DFT results

initially bare monoclinic HfO2(-111), then modified (O replaced by 2 F: 0.8 per nm²), recoil ejection of HfF from the surface, kick along the outward normal to the group HfF as a whole with ligands that it shared with its neighbours, which has 5 Hf-O, 1 Hf-F and 1 F-Hf bonds to the surface and whose Hf lies 1.23 Å below the highest atom, 1.31 nm² cell at 0 K, one trajectory after a recoil of 19.28 eV, the departing fragment being the kicked atoms with any ligands that hung on them, less any that have broken away | r2SCAN molecular dynamics (remark: may be off, as the trajectory didn't conserve energy well) | sum of the atomic-sphere magnetic moments of the departing fragment at 146.69 fs 0.00 μ_B | sum of the atomic-sphere magnetic moments of the departing fragment at 186.24 fs 0.00 μ_B | sum of the atomic-sphere magnetic moments of the departing fragment at 226.66 fs 0.00 μ_B | sum of the atomic-sphere magnetic moments of the departing fragment at 275.3 fs 0.00 μ_B | sum of the atomic-sphere magnetic moments of the departing fragment at 327.47 fs 0.00 μ_B
chlorine-modified monoclinic ZrO₂(1̄11) (formerly bare, O substituted by 2 Cl, 5.3 per nm²), recoil ejection of ZrCl3 from the surface, 2.031 eV recoil of ZrCl₃ as a whole along the outward surface normal, 3 Zr-Cl bonds to the surface, Zr 1.59 Å below the highest atom, 1.33 nm² cell, 0 K, single trajectory, departing fragment = kicked atoms plus any ligands still attached, minus any atoms that broke away | r2SCAN molecular dynamics (remark: may be off, as the trajectory didn't conserve energy well) | sum of the atomic-sphere magnetic moments of the departing fragment at 38.04 fs 0.00 μ_B | sum of the atomic-sphere magnetic moments of the departing fragment at 98.04 fs 0.00 μ_B | sum of the atomic-sphere magnetic moments of the departing fragment at 257.04 fs 0.00 μ_B | sum of the atomic-sphere magnetic moments of the departing fragment at 410.03 fs 0.00 μ_B
rearranged form of amorphous Al2O3 with F, then modified (O replaced by 2 F: 5.4 per nm²), recoil ejection of AlF from the surface, Al at z_top − 2.14 Å (z_top = highest atom), AlF kicked as one unit along the outward normal with its shared ligands, bonded to the surface via 1 Al-O, 3 Al-F and 1 F-Al, A = 1.11 nm², T = 0 K, 13.33 eV recoil, single trajectory, fragment = kicked atoms + ligands that went with them − any that came off | r2SCAN molecular dynamics (remark: a learned potential made the glass) | sum of the atomic-sphere magnetic moments of the departing fragment at 91.34 fs 0.00 μ_B | sum of the atomic-sphere magnetic moments of the departing fragment at 117.52 fs 0.00 μ_B | sum of the atomic-sphere magnetic moments of the departing fragment at 278.93 fs 0.00 μ_B